Relaxed structures from a DFT study of Al on B's site next to C on N's site in BN (P63/mmc); at the measured lattice

They can include metastable forms, forms that only their symmetry keeps from distorting, and reference structures, such as a clean host or a free molecule. Many lattices were held, and may come from another functional. Learned potentials proposed many of the starting structures, and made any amorphous part.

A supercell with the defect (1 Al, 83 B, 1 C and 83 N atoms, charge +1), relaxed in r2SCAN:
168
Lattice="-8.764 6.5056 -6.661 -8.764 6.5056 6.661 8.764 6.5056 -6.661" pbc="T T T"
N 0.034 11.528 -11.768
B -1.218 12.208 -11.77
C -1.393 13.673 -11.487
B -6.262 9.396 -8.315
B -3.759 9.397 -8.318
B -1.252 9.4 -8.316
B 1.256 9.4 -8.317
B 3.762 9.398 -8.331
N -5.009 10.121 -8.318
N -2.504 10.122 -8.313
N 0.002 10.125 -8.309
N 2.508 10.122 -8.315
B -5.013 11.563 -8.32
B -2.513 11.56 -8.299
B 0.003 11.56 -8.285
N -6.26 12.289 -8.331
N -3.756 12.29 -8.315
N -1.252 12.291 -8.29
B -6.262 13.733 -8.335
B -3.767 13.732 -8.304
B -1.286 13.717 -8.317
N -5.008 14.458 -8.327
N -2.504 14.46 -8.291
B -5.01 15.904 -8.329
N -6.258 16.626 -8.342
N -6.224 5.024 -5.065
N 6.255 5.053 -5.051
N 4.974 7.26 -5.05
B 6.184 8.047 -5.104
N -10.045 11.624 -5.057
N -7.496 15.886 -5.062
B -8.745 16.597 -5.084
B -6.238 16.6 -5.069
N -3.74 5.055 -5.029
N -1.247 5.067 -4.999
N 1.251 5.077 -4.987
N 3.755 5.084 -5.011
B -7.46 5.738 -4.969
B -4.986 5.773 -5.038
B -2.496 5.788 -5.013
B -0.002 5.797 -4.99
B 2.496 5.805 -4.994
B 5.001 5.801 -5.039
N -4.987 7.22 -5.032
N -2.5 7.232 -5.014
N -0.007 7.241 -4.993
N 2.486 7.25 -4.991
B -3.749 7.953 -5.019
B -1.257 7.961 -4.999
B 1.235 7.971 -4.99
B 3.719 7.988 -5.012
N -3.767 9.398 -4.992
N -1.262 9.406 -4.996
N 1.235 9.415 -4.993
N 3.73 9.429 -5.029
B -5.025 10.113 -4.967
B -2.515 10.123 -4.993
B -0.016 10.133 -4.99
B 2.477 10.146 -5.006
B -10.046 10.198 -4.969
N -7.517 11.589 -5.038
N -5.015 11.56 -4.997
N -2.511 11.568 -4.991
N -0.012 11.579 -4.991
B -8.772 12.313 -5.043
B -6.259 12.293 -5.029
B -3.762 12.284 -4.998
B -1.262 12.295 -4.989
N -8.767 13.749 -5.046
N -6.254 13.733 -5.037
N -3.753 13.729 -5.01
N -1.255 13.741 -4.999
B -5 14.449 -5.029
B -10.021 14.465 -5.042
B -7.504 14.451 -5.048
B -2.506 14.459 -5.001
N -10.015 15.906 -5.047
N -4.99 15.889 -5.044
B -6.24 7.924 -4.897
N -6.285 9.387 -4.893
B -7.534 10.152 -4.905
N -7.417 7.128 -4.682
N -8.818 9.534 -4.701
Al -8.738 7.975 -3.835
N -8.758 7.958 -1.853
B -2.5 2.893 -1.669
B 0.002 2.89 -1.656
N -3.753 3.616 -1.674
N -1.25 3.614 -1.666
N 1.252 3.614 -1.655
B -3.748 5.059 -1.666
B -1.248 5.06 -1.673
B 1.252 5.059 -1.667
N -2.501 5.784 -1.673
N 0.002 5.783 -1.677
B -2.498 7.228 -1.67
B 0.002 7.228 -1.683
N -1.25 7.952 -1.681
N 1.254 7.952 -1.686
B -1.249 9.397 -1.68
B 1.253 9.397 -1.685
N -12.517 10.122 -1.654
N -2.502 10.12 -1.667
N 0.002 10.12 -1.684
B -15.023 11.566 -1.672
B -12.52 11.572 -1.657
B -2.501 11.565 -1.667
B 0.003 11.565 -1.672
N -13.77 12.29 -1.668
N -3.754 12.29 -1.658
N -1.25 12.288 -1.663
B -13.772 13.736 -1.66
B -11.269 13.741 -1.659
B -8.762 13.743 -1.654
B -6.257 13.741 -1.66
B -3.753 13.736 -1.668
B -1.249 13.734 -1.661
N -15.023 14.457 -1.653
N -12.519 14.46 -1.663
N -10.015 14.463 -1.662
N -7.51 14.462 -1.662
N -5.005 14.46 -1.671
N -2.502 14.458 -1.663
B -6.247 5.055 -1.628
N -7.508 5.784 -1.605
N -5.004 5.784 -1.641
B -7.47 7.21 -1.63
B -4.992 7.226 -1.622
N -6.254 7.954 -1.593
N -3.752 7.953 -1.646
B -11.274 9.406 -1.626
B -8.762 9.446 -1.627
B -6.249 9.405 -1.602
B -3.75 9.398 -1.648
N -10.016 10.127 -1.603
N -7.509 10.127 -1.592
N -5.006 10.122 -1.626
B -10.017 11.583 -1.622
B -7.508 11.583 -1.616
B -5.005 11.571 -1.643
N -11.267 12.294 -1.648
N -8.762 12.295 -1.632
N -6.258 12.294 -1.638
N -2.544 2.963 1.559
B -3.796 3.669 1.593
N -3.785 5.104 1.621
B -2.532 5.825 1.607
N -2.521 7.26 1.628
B -12.51 10.117 1.636
B -2.507 10.108 1.64
N -6.281 5.084 1.659
B -7.529 5.802 1.671
B -5.034 5.815 1.652
N -7.522 7.247 1.668
N -5.026 7.256 1.664
B -8.771 7.965 1.677
B -6.272 7.975 1.676
B -3.772 7.973 1.655
N -11.261 9.398 1.654
N -8.764 9.41 1.666
N -6.265 9.42 1.676
N -3.767 9.414 1.664
B -10.016 10.129 1.666
B -7.516 10.139 1.677
B -5.014 10.14 1.667
N -7.51 5.783 4.994
B -7.511 7.228 5.006
N -8.763 7.951 5.008
